| crystal | symmetry | case | functional | remark | result |
|---|---|---|---|---|---|
| a-InGaZnO4 (cooling rate 3 K/ps) | - | O atom (bonded to 2 In and 2 Ga; 3.24 Å from the defect) at an O vacancy (charge 0; the missing O was bonded to 1 In, 1 Ga and 1 Zn; nearest metals Ga at 1.6 Å, Zn at 1.6 Å, In at 1.9 Å, Ga at 3.5 Å and Ga at 3.6 Å) | r2SCAN meta-GGA | not checked against measurements; a learned potential made the glass; with the core hole its sign may differ | initial-state O 1s core-level shift (CLS) from the mean O binding energy in the defect-free film 0.49 eV; initial-state O 1s core-level binding energy shift relative to the same atom in the defect-free structure 0.06 eV |
| Rh | Fm-3m, No. 225 | brittle cleavage along a (111) sheet of Ta solutes occupying Rh lattice sites, 4.0 Ta per nm² or 1 per 4 primitive cells of the plane, neutral cell, cut between atomic planes 2.19 Å apart | r2SCAN+rVV10 on r2SCAN geometries | the same calculation in r2SCAN missed its lab check; r2SCAN probably overstates the clean faces' magnetism | change in relaxed work of separation per Ta atom (bulk-to-surface segregation energy, negative if embrittling) 0.46 eV; change in relaxed work of separation ΔW_sep/W_sep,0 relative to the pure crystal 5.6 % |
| diamond-cubic Ge | Fd-3m | As on Ge's site next to interstitial F, at the measured lattice, charge 0, C3v symmetry | HSE06 hybrid DFT | the cell may be too small | length of the shortest F–Ge bond at the defect center in a supercell of 64 lattice sites with single-k-point sampling 1.999 Å |
| gas-phase dissociative ionization e⁻ + Si(NMe2)3(OEt) → Si(NMe2)2(OEt) + NMe2⁺ (rearranged) + 2 e⁻ | - | - | PBE0-D3(BJ)//ωB97X-D3(BJ) | not checked against measurements | thermochemical reaction threshold ΔE(0 K) 9.94 eV |